Within GGA-PBEsol, randomly located nickel vacancy defects (V_Ni) in Ni2Si (space group Pnma) (concentration 5% on the nickel sublattice, 3.1 per 100 sites overall) is found to have a shortest Si–Si distance of 2.78 Å, a closest Si···Ni contact of 2.23 Å and a shortest Ni–Ni distance of 2.47 Å.